| Crystal | Symmetry | Case | Functional | Result |
|---|---|---|---|---|
| Ag2BeSiS4 | I-4 | Si on S's site | HSE06 | (+3/+4) defect level above the top of the valence band 0.08 eV; (+3/+4) defect level below the bottom of the conduction band 3.31 eV; (0/+1) defect level above the top of the valence band 0.78 eV; (0/+1) defect level below the bottom of the conduction band 2.60 eV; (-1/0) defect level above the top of the valence band 1.75 eV; (-1/0) defect level below the bottom of the conduction band 1.63 eV |
| monoclinic HfO2 | - | W_{Hf}-O_{i} complex | HSE06 | (-1/0) defect level above the top of the valence band 3.30 eV; (-1/0) defect level below the bottom of the conduction band 2.39 eV |